Computed values

According to PET-OMat-S (machine-learned potential), PTeS2 (P1) has a volume of 34 Å^3/atom.
According to DFT (LDA), Co4 Fe1 Ga2 Zn1 (No. 123) has a formation energy from the elements of -0.2 eV per atom.
According to hybrid DFT (HSE06), LaAuO2 (P2/c) has an average nearest-neighbor distance around Au (CN = 2) of 2.051 angstrom.
According to Stillinger-Weber (force field), Cd1 Hg1 Se2 (No. 115) (periodic 2/2 multilayer) has a compression modulus of 53 GPa.
At the PET-OMAD-S (machine-learned potential) level, V5Pd (P4/mmm) shows a formation energy from the elements of -0.1 eV per atom.
At the HISS level, Mo2 Nb3 Ta2 (No. 166) shows a theoretical bandgap of 0.0 eV.
According to PET-MAD-S 1.6 (machine-learned potential), Hf1 Rh3 Zr2 (No. 71) has a volume of 18 Å^3/atom.
At the GW (G₀W₀@r²SCAN) level, orthorhombic KNbO3 shows a theoretical bandgap of 3.7 eV.
At the MS-PBEl level, Mn1 Ni6 Sn1 (No. 123) (periodic 2/2 multilayer) (remark: doubtful: it includes the strain energy of another functional's geometry) shows a formation energy from the elements of -0.2 eV per atom.
According to DFT-PBEsol, Co2 Mn2 Ti1 Zr1 (No. 115) (periodic 2/2 multilayer) has a formation energy from the elements of -0.3 eV per atom.
According to DFT (r2SCAN), Ag2 In2 La1 (No. 139) has a volume of 25 Å^3/atom.
At the AM05 level, Al1 Fe2 Ti1 (No. 225) shows a net magnetic moment μ of 0.2 Bohr magnetons per atom. In the lab, Al1 Fe2 Ti1 (phase not stated) shows a saturation moment per atom of 0.0275 μB (4.2 K).
At the DFT-PBEsol level, Se2 Sr1 Te1 (No. 113) shows a hole eff. mass (directional harmonic avg.) of 0.266 mₑ.
At the PET-OMat-S (machine-learned potential) level, Ca1 Cd1 P1 (No. 12) shows a volume of 25 Å^3/atom.
According to r²SCAN+SOC, C3 Nb4 (No. 166) (remark: doubtful: it includes the strain energy of another functional's geometry) has a formation energy from the elements of -0.7 eV per atom.
According to optB88-vdW, Ca1 O2 Rh2 Sr1 (No. 47) (periodic 2/2 multilayer) has a density of states within about 0.4 eV of the Fermi energy of 0.668 states/eV per atom.
According to DFT (LDA), cubic perovskite BaPbO3 (remark: doubtful: it includes the strain energy of another functional's geometry) has a formation energy from the elements of -2.1 eV per atom.
At the DFT (r2SCAN) level, LuSe (P63/mmc) shows a formation energy from the elements of -1.8 eV per atom.
According to MACE-MPA-0 (machine-learned potential), ZrTiMn2Co2Ga2 (P-4m2) (2 + 2 superlattice) has a volume of 14 Å^3/atom.
At the DFT (r2SCAN) level, F2 S1 Sc2 Se1 (No. 99) (periodic 1/1 multilayer) shows an electron band mass of 0.50 mₑ.
At the WC level, Cu2 In1 Ni2 Sb1 (No. 44) (periodic 1/1 multilayer) shows a density of states within about 0.4 eV of the Fermi energy of 0.651 states/eV per atom.
According to MACE-MPA-0 (machine-learned potential), Co3 Pt1 (No. 123) has a modulus of rigidity (Hill average) of 107.5 GPa, a Hill Young's modulus E_H of 277.3 GPa, an elastic modulus C11 of 406.0 GPa, an elastic modulus C12 of 79.49 GPa, an elastic modulus C13 of 176.7 GPa and an elastic modulus C33 of 298.0 GPa.
According to PET-OMat-S (machine-learned potential), Al1 Ga1 Pt2 Rh1 (No. 65) (periodic 1/1 multilayer) has a modulus of rigidity (Hill average) of 41.65 GPa, a Hill Young's modulus E_H of 115.8 GPa, a Poisson's ratio (Hill) of 0.390, a longitudinal wave velocity of the polycrystalline aggregate of 4.201 km s⁻¹, a transverse sound velocity v_t of the polycrystalline aggregate of 1.787 km s⁻¹ and a Debye temperature (elastic) of 243.8 K.
At the DFT-PBEsol level, Ag1 Co1 Ti1 W1 (No. 6) shows a formation energy from the elements of 0.1 eV per atom.